DFT results

Compound, Symmetry, Case, Theory, Remark, Result
3C-silicon carbide, -, "substitutional Ni on the Si site (Ni_Si), 3C polytype, charge +1, spin 1/2, about C3v symmetry, nucleus: Ni with 4 C at 1.92 to 1.93 Å, part of the defect and with the most spin", PBEsol on HSE06 geometries, not checked against measurements, quadrupole coupling eQVzz/h of ⁶¹Ni -36.2 MHz
diamond cubic silicon, "Fd-3m, no. 227", "Ni at an interstitial site complexed with a substitutional Zn impurity (Ni_i–Zn_Si), charge -1, spin 1/2, about Cs symmetry, nucleus: Ni with 5 Si at 2.30 to 2.34 Å and 1 Zn at 2.38 Å, part of the defect and with the most spin", HSE, not checked against measurements, quadrupole coupling eQVzz/h of ⁶¹Ni -15.6 MHz; field-gradient asymmetry η 0.53
zinc-blende Si0.5Ge0.5, "F-43m, no. 216", "substitutional Ni on the Si site (Ni_Si), an ordered alloy, charge +1, spin 1/2, about C3v symmetry, nucleus: Ni with 4 Ge at 2.31 to 2.35 Å, part of the defect and with the most spin", DD-PBE0 on HSE06 geometries, "not checked against measurements; sensitive to the k-mesh; rough, as it's sensitive to the k-mesh", quadrupole coupling eQVzz/h of ⁶¹Ni -21.5 MHz